crystal & symmetry & system & theory & remark & ω$_{max}$(Γ) [cm⁻¹] \\
\hline
Ti$_6$O & P$\bar{3}$1m & +1% [11$\bar{2}$0] uniaxial strain & GFN1-xTB (tight binding) & without LO-TO splitting & 315 \\
SrZrSi$_2$O$_7$ & C2 & - & rigid-ion Morse (force field) & without LO-TO splitting & 956 \\
Lu$_2$SbTe & P4/mmm & - & GGA-PBEsol & without LO-TO splitting & 160 \\
Sr$_2$CN$_2$F$_2$ & P$\bar{3}$m1 & - & GGA-PBEsol & without LO-TO splitting & 2100 \\
VWRhAu & Pmmm & - & r²SCAN & without LO-TO splitting & 234 \\
Li2AuCuTe2 & P-6m2 & - & MACE-MPA-0 (machine-learned potential) & without LO-TO splitting & 230 \\
Fe$_2$Co$_2$PtNi & P4/mmm & - & EAM (force field) & without LO-TO splitting & 285 \\
HfPt$_2$S$_2$Se$_4$ & Cm & - & r²SCAN+D3(BJ) & without LO-TO splitting & 338 \\